First-principles data

Crystal  Symmetry  Functional  Result
Mg2Zn7  R-3m  r2SCAN meta-GGA  volume-specific absorption cross-section σ_abs/V of a small sphere in H₂O (400–700 nm) 7.4 μm²/μm³; volume-specific absorption cross-section σ_abs/V of a small sphere in H₂O (700–1350 nm) 2.4 μm²/μm³
Mn3Fe4  I4/mmm  r2SCAN+SOC  total spin magnetisation (μ₀M_spin) 0.50 T
Sr3PdSi2  P21/c  r2SCAN meta-GGA  shortest Pd–Si bond length 2.43 Å; shortest Sr–Si bond length 3.04 Å
RhPtBi6  C2/m  r2SCAN+rVV10  resistivity × MFP, worst axis 30.5 ×10⁻¹⁶ Ω m²
Ba3Ag4Sn4  Immm  r2SCAN meta-GGA  density of states at the Fermi energy 0.47 per eV per atom
Sr2Au4AlGe3  P-4m2  r2SCAN meta-GGA  mean Bader basin volume V_Bader of Sr 18.7 Å^3; mean Bader basin volume V_Bader of Au 27.0 Å^3; mean Bader basin volume V_Bader of Al 10.3 Å^3; mean Bader basin volume V_Bader of Ge 19.1 Å^3
V2Ru3Ir3  P-6m2  r2SCAN meta-GGA  PDOS(EF) of vanadium 3d orbitals per eV per atom of V 1.38; PDOS(EF) of ruthenium 4d orbitals per eV per atom of Ru 0.96; PDOS(EF) of iridium 5d orbitals per eV per atom of Ir 0.54
Ba4SnTeI2  P2/m  r2SCAN+rVV10  PDOS(EF) of barium 5d orbitals per eV per atom of Ba 0.14; PDOS(EF) of tin 5s orbitals per eV per atom of Sn 0.00; PDOS(EF) of tin 5p orbitals per eV per atom of Sn 0.39; PDOS(EF) of tellurium 5s orbitals per eV per atom of Te 0.00; PDOS(EF) of tellurium 5p orbitals per eV per atom of Te 0.002; PDOS(EF) of iodine 5p orbitals per eV per atom of I 0.005
Ti2MnCoIr2Al2  P-4m2  r2SCAN meta-GGA  Ti spin moment magnitude (with SOC) 0.16 Bohr magnetons; Mn spin moment magnitude (with SOC) 3.46 Bohr magnetons; Co spin moment magnitude (with SOC) 1.58 Bohr magnetons; net spin moment with SOC 1.71 μB per formula unit
CdAsO2F  P2_1/m  r2SCAN meta-GGA  energy above the convex hull 57 meV per atom; cohesive energy 3.71 eV per atom; density 5.40 g/cm^3
Fe4NiPd2Pt2  C2/m  r2SCAN meta-GGA  Ni magnetic moment 0.93 Bohr magnetons; Pd magnetic moment 0.31 Bohr magnetons; Pt magnetic moment 0.42 Bohr magnetons
Rb3La2PuSe6  C2/m  r2SCAN+rVV10  principal component of the electric field gradient at the lanthanum site 4.80 ×10²¹ V/m²; EFG asymmetry parameter η at the La site 0.00; absolute value of the nuclear quadrupole coupling constant of lanthanum 23.9 MHz; La NQR frequency ν_NQR (highest line) 5.12 MHz
β-sodium manganese dioxide  -  r2SCAN+U  effective mass of holes in the b direction 0.44 m_e; m*h,a 2.2 m_e
CuPdAsS2  Cmc21  r2SCAN meta-GGA  mean Bader basin volume V_Bader of Cu 12.9 Å^3; mean Bader basin volume V_Bader of Pd 16.0 Å^3; mean Bader basin volume V_Bader of As 17.5 Å^3; mean Bader basin volume V_Bader of S 20.9 Å^3
CaScSe2  R-3m  r2SCAN meta-GGA  principal component of the electric field gradient at the calcium site -0.30 ×10²¹ V/m²; EFG asymmetry parameter η at the Ca site 0.00; absolute value of the nuclear quadrupole coupling constant of calcium 0.299 MHz; Ca NQR frequency ν_NQR (highest line) 0.064 MHz; principal component of the electric field gradient at the scandium site -0.26 ×10²¹ V/m²; EFG asymmetry parameter η at the Sc site 0.00
MgZrPt2Sb2  I-42d  r2SCAN+SOC  hole-band spin splitting 8 meV; valence-band linear Rashba/Dresselhaus spin-splitting coefficient 0.38 eV Å; conduction-band spin splitting Δc 0.00 meV; spin-splitting strength α in the conduction band 0.09 eV Å